Simulation summary

* LaOBiS2, sheet, +1.6% biaxial strain in its plane: HSE06@PBE computed minimum direct band gap 1.355 eV
* CdHg₃SeTe₃ [Pmm2, no. 25]: Stillinger-Weber (force field) volume 32.2 Å³ per atom
* Ag [Fm-3m]: DFT-r2SCAN bulk modulus B 105 GPa; vs lab value: bulk modulus 101 GPa (fcc, 298 K)
* alpha-cristobalite silica: non-SCC DFTB (tight binding) bulk modulus B 16 GPa; vs lab value: bulk modulus 16.4 GPa (α-cristobalite, 298 K, adiabatic, Voigt-Reuss-Hill average)
* ZrSiC₂ [P3m1, no. 156]: MACE-MPA-0 (machine-learned potential) lowest optical-branch frequency at the BZ center (negative for an imaginary mode) 126.7 cm⁻¹
* Na₂TlIn [F4̄3m, no. 216]: DFT-PBE lowest optical-branch frequency at the BZ center (negative for an imaginary mode) 72.24 cm⁻¹
* CrTaTe4 [P-6m2]: rev-vdW-DF2 (remark: doubtful: the cells may be in different spin or electronic states, so their differences needn't come from the stated change) volume 26.2 Å³ per atom
* Fe₃CoPt₃Ni₅ [Pmm2, no. 25], -2.25% (001) biaxial strain, out-of-plane dimension fixed: DFT-PBE net magnetization 1.22 μB/atom